First-principles data

According to binary-encounter-Bethe (BEB) theory on Hartree-Fock orbitals with an ωB97M-V threshold, gaseous PtBr(CO)2 (name: bromodicarbonylplatinum) (remark: not checked against measurements; Hartree-Fock's electronic state may differ from DFT's) has a total electron-impact ionization cross section at 10 eV of 0.114 Å², a total electron-impact ionization cross section at 12 eV of 0.843 Å², a total electron-impact ionization cross section at 15 eV of 2.43 Å², a total electron-impact ionization cross section at 20 eV of 5.06 Å², a total electron-impact ionization cross section at 30 eV of 9.33 Å² and a total electron-impact ionization cross section at 50 eV of 13.0 Å².

According to r2SCAN+rVV10, a top Li atom (originally bonded to 5 F) carrying 2 CO on LiF(100) surface (periodic surface cell, 1.18 nm² in area) (remark: a state may be metastable) has a Bader charge of the Li atom of 0.90 e, a total Bader charge of the ligands of -0.01 e, an outward displacement of the Li atom of 1.61 Å, a length of the Li atom's shortest bond to the surface of 1.79 Å and a number of the Li atom's remaining bonds to the surface of 2.

According to PBEsol (partly with r2SCAN force constants) + T-matrix and Boltzmann transport, S on P's site in zinc-blende BP (space group F-43m) (charge +1, no free-carrier scattering, 1e20 defects/cm³) (remark: the same calculation in r2SCAN missed its lab check on dopants that give free carriers) has a mean phonon-defect scattering rate (1.5 THz) of 0.0018 ns⁻¹, a mean phonon-defect scattering rate (2 THz) of 0.0055 ns⁻¹, a mean phonon-defect scattering rate (3 THz) of 0.028 ns⁻¹, a mean phonon-defect scattering rate (4 THz) of 0.085 ns⁻¹, a mean phonon-defect scattering rate (6 THz) of 0.65 ns⁻¹ and a mean phonon-defect scattering rate (8 THz) of 2.8 ns⁻¹.

According to HSE06, Sc on C's site in 4H-SiC (space group P63mc) (on the 2b site with 4 Si neighbours at a mean 1.88 Å) (remark: a lower state may be missing; a charge may not be stable; not checked against measurements) has a zero phonon line (hole capture at charge -1) of 2.94 eV, a relaxation energy (hole capture at charge -1) of 0.50 eV, a mean phonon energy (hole capture at charge -1) of 46 meV, a lower bound on the Huang Rhys factor (hole capture at charge -1) of 10.9, a classical barrier to nonradiative capture (hole capture at charge -1) of 2.98 eV and an emission peak if radiative (hole capture at charge -1) of 2.44 eV.